formula; system; method; remark; weakening of adsorption relative to the clean surface (positive if weaker) [eV]
SiH₂I on Si-terminated Mo₃Si(110) with a preadsorbed PF₃ density of 3.7 × 10¹⁴ cm⁻²; slab cell with a surface area of 1.35 nm²; optB88-vdW//rev-vdW-DF2; "the same calculation in rev-vdW-DF2 missed its lab check on clean surfaces; an adsorbed state may be short-lived"; 0.45